Calculated properties

According to PBEsol on HSE06 geometries, a vacancy of C next to a vacancy of Si in 4H-SiC (P63mc) (4H polytype, charge -1, spin 1/2, on the quasi-cubic site of C and the quasi-cubic site of Si, about Cs symmetry, nucleus: C with 3 Si at 1.82 to 1.84 Å, with the most spin) (remark: a mean over unlike nuclei or directions) has an isotropic ¹³C hyperfine coupling constant of 79.2 MHz, an axial component b of the carbon-13 hyperfine tensor (A∥ = a + 2b) of 41.8 MHz and a spin density integrated over the atom's Voronoi cell of 0.484 electrons.

According to HSE06, a fluorine substitutional (FC) in cubic diamond (carbon) (charge +2, spin 1/2, about C3v symmetry, nucleus: C with 4 C at 1.53 to 1.55 Å, 2.53 Å from the atom with the most spin, mean of 3 alike, the higher in isotropic coupling's size of 2 such) has an isotropic ¹³C hyperfine coupling constant of 10.2 MHz, an axial component b of the carbon-13 hyperfine tensor (A∥ = a + 2b) of 0.82 MHz, a spin density integrated over the atom's Voronoi cell of 0.006 electrons, a net s-electron spin within the atom's projector augmented-wave sphere of 0.001 electrons and a p contribution to the site's PAW-sphere spin magnetisation of 0.002 electrons.